First-principles data

Task: estimate the r²SCAN result for LaScPd (P4/nmm).
Answer: bulk elastic modulus 67 GPa

Task: estimate the r²SCAN result for Sn2GaCoTe (P4/mmm, no. 123).
Answer: bulk elastic modulus 75 GPa